At the HSE06 level, a H_i-C_O pair in α-quartz silica (charge 0, spin 1/2, about C1 symmetry, nucleus: C with 1 H at 1.08 Å and 2 Si at 1.80 Å, part of the defect and with the most spin) shows a principal ¹³C hyperfine coupling constant of smallest magnitude of -7.10 MHz, an A(¹³C) principal value (second largest in magnitude) of -7.24 MHz, a largest-magnitude principal value of the ¹³C hyperfine tensor of 210 MHz and a core-polarization contribution to the ¹³C isotropic hyperfine coupling constant of -82.6 MHz.
At the HSE06 level, wurtzite GaN co-doped with Zn (4.17% of cation sites) and Sn (4.17% of cation sites) (σ = 0, single SQS configuration, Ga44Zn2Sn2N48) (remark: this method missed its lab check) shows a calculated band gap (counting any defect levels) of 2.8 eV.
According to HSE06 on r2SCAN geometries, an O atom (bonded to 1 In, 1 Ga and 1 Zn; 3.43 Å from the defect) at an O vacancy (charge 0; the missing O was bonded to 3 In; nearest metals In at 1.7 Å, In at 1.8 Å, In at 2.1 Å, Zn at 3.1 Å and In at 3.2 Å) in amorphous-phase InGaZnO4 (remark: such values missed their lab check; a learned potential made the glass) has a ¹⁷O C_Q of 4.99 MHz.
According to HISS, H_i near the interface of nitrided SiO2 with polar-face 4H-SiC (2.1 Å into the 4H-SiC from interface 2, the C face, (000-1), of 4H-SiC against nitrided SiO2, bonded to 1 C at charge +1, bonded to 1 C at charge -1, Fermi level at the VBM of 4H-SiC, against H2 molecules) (remark: one site in one model; not checked against measurements) has a ΔE_f, charge state +1 of -0.63 eV, a ΔE_f, charge state 0 of 0.73 eV and a ΔE_f, charge state -1 of 2.69 eV.